Relaxed structures from a DFT study of interstitial H near the interface of GeO2 on Ge(110)

They can include metastable forms and reference structures, such as a clean host or a free molecule. Learned potentials proposed many of the starting structures, and made any amorphous part.

A periodic cell (Ge254H9O142, charge -1), relaxed in HSE06:
405
Lattice="11.3532 12.0419 0 -11.3532 12.0419 0 -0.2367 0.3268 27.2834" pbc="T T T"
O 5.668 7.9 0.005
Ge -8.595 14.133 0.709
Ge 2.724 14.16 0.671
Ge 2.6 18.231 0.707
Ge -2.865 6.12 0.762
Ge 2.63 6.161 0.794
Ge -8.768 10.017 0.776
Ge 8.342 10.037 0.835
Ge -2.955 10.122 0.829
Ge 2.668 10.062 0.839
Ge -10.035 12.156 0.849
Ge 1.273 16.156 0.797
Ge -2.769 18.14 0.787
Ge 1.324 4.072 0.89
Ge 7.084 12.124 0.931
Ge -4.257 12.185 0.924
Ge 1.324 12.153 0.869
Ge 7.269 16.015 0.876
Ge 1.047 20.112 0.917
Ge 8.642 13.969 0.981
Ge -2.746 14.063 1.01
Ge -4.125 16.125 1.011
Ge 7.067 7.975 1.143
Ge -4.277 8.103 1.073
Ge 1.2 8.128 1.07
Ge -7.158 14.134 2.744
Ge 4.212 14.167 2.689
Ge 4.199 18.149 2.689
Ge -1.474 6.096 2.838
Ge 4.219 6.096 2.762
Ge -7.245 10.076 2.795
Ge -5.807 12.09 2.807
Ge 5.557 12.116 2.828
Ge 5.685 16.144 2.784
Ge -1.567 22.167 2.841
Ge -0.017 4.113 2.943
Ge -1.536 10.14 2.855
Ge 4.137 10.106 2.858
Ge -0.017 12.089 2.934
Ge -5.709 16.098 2.865
Ge -0.052 16.189 2.898
Ge -1.583 18.122 2.908
Ge -0.028 24.104 2.915
Ge -1.359 2.071 2.97
Ge -5.757 8.108 2.987
Ge 5.587 8.127 3.031
Ge -1.368 14.126 2.98
Ge -0.192 20.141 2.995
Ge -0.133 8.137 3.063
Ge -2.913 6.095 4.85
Ge 2.813 6.098 4.816
Ge -4.365 12.124 4.819
Ge 6.993 12.126 4.834
Ge -8.579 14.113 4.779
Ge 2.801 14.147 4.753
Ge 2.813 18.142 4.773
Ge 1.4 4.103 4.914
Ge -8.57 10.085 4.861
Ge -2.928 10.136 4.866
Ge 2.782 10.11 4.894
Ge 8.418 10.125 4.87
Ge -9.971 12.088 4.896
Ge 1.399 12.118 4.907
Ge -2.918 14.129 4.878
Ge 8.44 14.124 4.864
Ge -4.346 16.137 4.9
Ge 7.019 16.139 4.851
Ge 1.391 16.153 4.862
Ge -2.92 18.13 4.944
Ge 1.359 20.133 4.882
Ge -4.325 8.11 4.963
Ge 1.379 8.098 4.961
Ge 7.019 8.102 5.001
Ge -5.747 12.13 6.835
Ge 5.61 12.133 6.847
Ge -7.174 14.129 6.813
Ge 4.189 14.138 6.8
Ge 4.209 18.151 6.82
Ge -1.48 2.088 6.858
Ge -0.06 4.097 6.885
Ge -1.484 6.099 6.868
Ge 4.211 6.107 6.856
Ge -0.068 8.104 6.921
Ge -7.143 10.104 6.857
Ge -1.479 10.12 6.852
Ge 4.211 10.11 6.884
Ge -0.062 12.134 6.877
Ge 11.283 12.112 6.871
Ge -1.482 14.138 6.866
Ge -5.745 16.128 6.892
Ge -0.052 16.144 6.864
Ge 5.618 16.138 6.857
Ge -1.485 18.138 6.923
Ge -0.063 20.137 6.883
Ge -1.489 22.148 6.854
Ge -5.724 8.103 6.962
Ge 5.626 8.108 6.997
Ge -8.584 10.11 8.843
Ge -4.295 12.134 8.81
Ge 7.059 12.127 8.822
Ge -8.6 14.131 8.817
Ge 2.765 14.136 8.812
Ge 2.789 18.151 8.833
Ge 1.355 4.115 8.889
Ge -2.878 6.102 8.902
Ge 2.784 6.109 8.858
Ge 1.351 8.1 8.909
Ge -2.89 10.115 8.861
Ge 2.765 10.113 8.862
Ge 8.461 10.104 8.87
Ge -10.009 12.118 8.871
Ge 1.35 12.126 8.878
Ge -2.882 14.145 8.867
Ge 8.471 14.137 8.859
Ge -4.306 16.144 8.88
Ge 7.051 16.141 8.855
Ge 1.361 16.155 8.872
Ge -2.875 18.144 8.945
Ge 1.355 20.142 8.878
Ge -4.299 8.101 8.96
Ge 7.048 8.096 8.994
Ge -7.121 10.106 10.807
Ge 4.227 10.104 10.825
Ge -5.734 12.126 10.775
Ge 5.621 12.119 10.79
Ge -7.154 14.134 10.794
Ge 4.207 14.131 10.794
Ge -5.746 16.14 10.85
Ge 5.616 16.137 10.835
Ge -1.45 2.125 10.85
Ge -0.05 4.129 10.903
Ge 4.193 6.099 10.879
Ge -0.041 8.112 10.923
Ge -1.467 10.102 10.855
Ge -0.071 12.128 10.879
Ge -1.447 14.176 10.855
Ge -0.038 16.175 10.898
Ge 4.203 18.14 10.853
Ge -0.03 20.151 10.907
Ge -1.468 22.136 10.861
Ge -0.072 24.16 10.877
Ge -1.505 6.117 10.958
Ge -5.722 8.1 10.973
Ge 5.625 8.099 11.007
Ge -1.498 18.161 10.981
Ge -4.197 12.136 12.666
Ge 7.152 12.124 12.686
Ge -8.445 10.15 12.838
Ge 2.894 10.15 12.848
Ge -9.944 12.083 12.826
Ge 1.403 12.09 12.834
Ge -8.577 14.112 12.783
Ge 2.786 14.109 12.788
Ge -2.895 14.182 12.815
Ge 8.457 14.169 12.812
Ge 1.356 4.077 12.917
Ge 2.781 6.101 12.89
Ge 1.44 8.146 12.89
Ge -2.87 10.083 12.851
Ge 8.485 10.073 12.862
Ge -4.419 16.141 12.897
Ge 1.374 16.121 12.911
Ge 6.939 16.132 12.891
Ge 2.804 18.143 12.873
Ge 1.458 20.186 12.871
Ge -2.985 6.103 12.971
Ge -2.983 18.148 12.982
Ge -4.37 8.145 13.063
Ge 6.977 8.142 13.1
Ge -5.482 12.321 14.67
Ge 5.871 12.296 14.698
Ge -1.492 1.938 14.805
Ge -0.048 8.072 14.827
Ge -1.468 10.047 14.842
Ge -6.981 10.388 14.832
Ge 4.35 10.378 14.845
Ge -0.061 12.021 14.787
Ge -1.49 14.002 14.807
Ge -7.162 14.086 14.767
Ge 4.196 14.069 14.78
Ge -0.027 20.109 14.812
Ge -1.454 22.078 14.843
Ge -0.047 24.05 14.783
Ge -0.159 4 14.877
Ge -1.457 6.075 14.907
Ge -0.142 16.051 14.872
Ge -5.921 16.193 14.882
Ge 5.445 16.174 14.887
Ge -1.445 18.12 14.896
Ge 4.157 18.283 14.937
Ge 4.121 6.243 14.959
Ge -5.823 8.262 15.152
Ge 5.501 8.255 15.187
O -4.3 12.43 16.037
H -2.354 10.042 16.089
H 9.019 10.018 16.094
O -8.19 10.715 16.074
O 3.126 10.696 16.078
O 7.043 12.382 16.077
O -8.256 13.68 16.11
O 3.103 13.662 16.126
O -4.638 16.029 16.099
O 6.719 15.986 16.112
O 2.986 6.219 16.327
O -10.556 11.956 16.343
O 3.016 18.262 16.299
O 0.83 4.059 16.357
O 0.796 8.126 16.391
O 0.776 11.977 16.35
O 0.845 16.104 16.355
O -2.287 18.38 16.448
O 0.824 20.164 16.373
O -2.274 6.327 16.475
Ge -8.872 12.17 16.733
Ge 2.462 12.158 16.742
Ge 8.479 13.247 16.673
Ge -2.884 13.298 16.674
O -5.151 8.187 16.806
O 6.109 8.174 16.866
H -4.963 11.463 17.132
H 6.323 11.442 17.206
Ge 2.012 7.291 17.29
Ge 2.058 19.346 17.262
O -5.656 10.91 17.547
O 5.609 10.905 17.602
O 9.253 12.047 17.738
O -0.204 1.91 17.762
O -2.136 12.1 17.758
O -0.229 13.985 17.778
Ge 6.915 15.714 17.819
Ge -4.466 15.762 17.809
Ge 0.245 3.567 17.923
O -3.377 14.427 17.919
O 8.019 14.391 17.917
Ge 0.248 15.636 17.924
O 2.986 20.6 18.018
Ge -2.208 5.801 18.133
O 2.922 8.532 18.085
Ge -5.164 9.363 18.127
Ge -2.216 17.87 18.109
Ge 6.086 9.351 18.187
O -1.107 4.51 18.442
O -8.6 12.301 18.438
O -1.094 16.6 18.429
O -3.782 5.123 18.511
O 1.273 6.325 18.536
O 2.712 12.272 18.451
O -3.786 17.2 18.505
O 1.343 18.382 18.52
O 5.459 15.202 18.625
O -5.95 15.283 18.581
O -3.553 9.287 18.795
O 7.714 9.311 18.817
Ge 10.454 12.732 18.809
Ge -0.952 12.795 18.842
O 1.51 3.619 19.102
O 1.512 15.674 19.104
O -1.846 7.109 19.236
O -1.861 19.196 19.185
O 0.131 11.562 19.424
O 3.84 17.276 19.439
O 0.205 23.556 19.383
O 3.781 5.301 19.466
O -6.185 9.115 19.512
Ge 2.046 5.187 19.618
O 5.074 9.086 19.58
Ge 2.103 17.23 19.595
Ge -7.889 8.906 19.657
Ge 3.368 8.883 19.733
Ge -9.471 11.723 19.829
Ge 1.82 11.722 19.838
Ge -3.054 8.125 19.986
Ge -6.583 16.021 20.026
Ge -3.07 20.181 19.968
Ge 4.813 15.965 20.05
O -1.436 1.593 20.178
O -1.493 13.739 20.188
O -4.39 7.085 20.379
O -8.801 10.211 20.351
O 2.435 10.196 20.379
O -4.401 19.153 20.399
O 3.283 19.645 20.78
O 3.136 7.632 20.909
O -7.675 15.112 21.007
O 3.71 15.077 21.038
O 6.174 16.423 21.027
O -5.217 16.455 20.992
O -9.352 12.861 21.137
O 1.981 12.86 21.138
O 1.469 5.469 21.23
O 1.545 17.557 21.206
O -3.781 12.661 21.327
O -2.576 8.951 21.45
O 7.515 12.876 21.358
O -2.517 20.997 21.404
Ge -4.63 5.912 21.616
O 4.716 12.498 21.645
O -6.634 12.555 21.64
Ge 9.031 13.674 21.648
Ge -4.641 17.96 21.619
Ge -2.368 13.622 21.669
Ge -7.976 13.635 21.865
Ge 3.382 13.585 21.863
Ge 2.118 19.039 21.909
O -2.561 3.301 22.002
Ge 1.971 6.948 21.994
O 6.383 10.397 22.134
O -2.864 15.19 22.145
O 0.819 20.187 22.059
O 0.582 7.971 22.216
O -5.068 10.356 22.218
Ge -5.098 12.106 22.316
Ge 6.275 12.131 22.323
O -5.938 6.564 22.569
O 5.414 6.56 22.599
O -3.202 17.762 22.587
O -3.228 5.763 22.658
Ge -3.615 9.529 22.746
Ge 7.815 9.556 22.699
O -1.298 13.031 22.909
O 0.232 22.851 22.945
O 10.019 13.131 22.968
O 0.065 10.585 23.12
Ge -2.657 4.288 23.416
Ge -2.683 16.325 23.45
O 2.84 18.622 23.434
Ge 0.533 21.217 23.425
O 2.677 6.502 23.524
O 8.657 10.829 23.496
O 2.969 13.85 23.532
O -8.395 13.955 23.526
Ge 0.279 8.949 23.621
O -2.779 10.763 23.609
Ge 10.2 11.58 23.704
O 7.292 8.336 23.801
Ge -1.246 11.54 23.769
O -4.079 8.287 23.855
O -4.952 12.767 23.926
O -1.006 16.307 23.92
Ge -5.538 7.362 24.048
Ge 5.834 7.415 24.045
O 6.391 12.724 23.959
O -1.104 4.524 24.171
O -0.952 20.762 24.221
O 4.626 15.898 24.342
O -6.717 15.96 24.427
O -1.173 8.401 24.456
O -6.841 8.403 24.607
O 4.523 8.434 24.612
O 7.497 15.78 24.565
O 1.811 20.975 24.613
O -3.813 15.901 24.718
O 1.819 16.242 24.693
O 1.797 4.248 24.829
O 1.61 8.752 24.758
Ge -8.222 15.148 24.796
Ge 3.128 15.09 24.752
Ge 2.219 19.27 24.916
Ge 2.061 7.062 25.045
H 4.008 12.191 25.041
H -7.34 12.269 25.024
Ge 0.151 15.884 25.141
O 0.61 18.577 25.13
O 0.211 2.143 25.194
O -5.186 6.159 25.241
Ge 6.02 16.468 25.207
O -2.171 18.538 25.175
Ge 0.112 3.894 25.255
Ge 5.482 12.131 25.345
Ge -5.864 12.188 25.316
O 0.287 14.138 25.267
Ge -5.332 16.555 25.31
O -5.176 18.286 25.273
O 10.476 11.663 25.412
O 0.463 6.399 25.484
O -1.015 11.707 25.475
Ge -0.807 19.552 25.474
O -5.342 10.529 25.628
O 6.035 10.492 25.699
Ge -0.887 7.463 25.907
H -2.569 18.282 26.028
Ge 4.812 9.312 26.108
Ge -6.552 9.354 26.06
O 3.267 14.368 26.341
Ge -0.506 1.047 26.368
O 3.086 6.75 26.413
Ge -0.531 13.101 26.424
O -8.098 14.355 26.354
O 3.11 18.881 26.363
O -2.259 6.565 26.458
O 3.427 10.227 26.648
O -7.928 10.253 26.63
O -5.357 13.045 26.737
O 5.96 13.01 26.767
O 9.345 13.894 26.804
O -0.187 16.47 26.764
O -0.213 4.254 26.945
H -2.305 10.393 26.877
H 9.013 10.355 26.892
O -1.962 14.022 26.865
O 5.824 16.072 26.879
O -5.556 16.171 26.978
O -0.535 20.364 27.004
O -5.883 8.271 27.218
O -0.391 8.544 27.179
